{"formula": "orthorhombic SnSi2O6", "sg": "#21", "case": "P2 chemical order, 67% hetero-pairs", "xc": "DFT-r2SCAN", "remark": "doubtful: a label or description may not fit the structure that was computed", "relative energy taking the C222 atomic ordering with 67% unlike-species pairs as zero [meV atom⁻¹]": 17.71}